Simulation summary

vdW-DF2 run on hexafluoroacetylacetone (enol) adsorbed on bare Al(111), coverage 0.91 per nm², intact finished: shortest O-Al bond length between adsorbate and surface = 1.81 Å
r2SCAN+rVV10 run on OH adsorbed on hydroxylated α-Al2O3(1-102), with 4.1 terminal OH and 4.1 bridging OH per nm², coverage 0.82 per nm², intact (remark: a bond of the surface opens) finished: shortest O-Al bond length between adsorbate and surface = 1.78 Å, O-H(surf)···O hydrogen bond length (shortest, H···O) = 1.40 Å, largest change in O-H bond length on adsorption = -0.003 Å
rev-vdW-DF2 run on CO2 on the Al-terminated (100) surface of NiAl finished: minimum adsorbate–surface O–Al distance = 1.88 Å, minimum adsorbate–surface C–Al distance = 2.02 Å, O–C bond length in the adsorbate = 1.31 Å
rev-vdW-DF2 run on Hacac adsorbed on Al-terminated Ni2Al3(10-11), Hacac: acetylacetone (enol) finished: minimum adsorbate–surface O–Al distance = 1.85 Å, minimum adsorbate–surface C–Al distance = 2.10 Å, length of the longest C-C bond within the adsorbed species = 1.52 Å, longest C–O bond in the adsorbed species = 1.52 Å